Computed values

At the PET-MAD-S 1.6 (machine-learned potential) level, a neutral W-on-Mo antisite defect (W_{Mo}) in TaVW4Mo2 [No. 115] (32-atom cell, from the pure elements) shows a defect formation energy of 0.03 eV. According to r2SCAN, the neutral Mn self-interstitial (Mn_{i}) in Na2MnSiO4 [No. 7] (32-atom cell, from the pure elements) has a defect formation energy of 4.41 eV. At the HSE06 level, the neutral Hf self-interstitial (Hf_{i}) in Hf3Ge [No. 1] (32-atom cell, Ge-rich) (remark: doubtful: it includes the strain energy of another functional's geometry) shows a defect formation energy of 5.30 eV. At the PBEsol level, a neutral Ga vacancy (next to 6 Ga and 8 Rh) in ScRh4Ga3 [Pmmm] (32-atom cell, from the pure elements) shows a defect formation energy of 1.95 eV. At the HSE06 level, a neutral Cs interstitial in CsTe2O6 [Fd-3m] (36-atom cell, from the pure elements) (remark: doubtful: it includes the strain energy of another functional's geometry) shows a defect formation energy of 1.19 eV. According to LDA, a neutral La-on-In antisite defect (La_{In}) (site 1 of 2) in CaLaNi4In2 [No. 25] (32-atom cell, from the pure elements) (remark: doubtful: it includes the strain energy of another functional's geometry) has a defect formation energy of 0.66 eV. According to HSE06+D3(BJ), a neutral Se-site vacancy (V_{Se}) (site 3 of 9) in ordered PtSe1.8Te0.2 [No. 156] (45-atom cell, from the pure elements) (remark: doubtful: it includes the strain energy of another functional's geometry) has a defect formation energy of 2.09 eV. At the PET-MAD-S 1.6 (machine-learned potential) level, a neutral C vacancy (site 2 of 2) in W4C3 [I4/mmm] (35-atom cell, C-rich) shows a defect formation energy of -0.69 eV.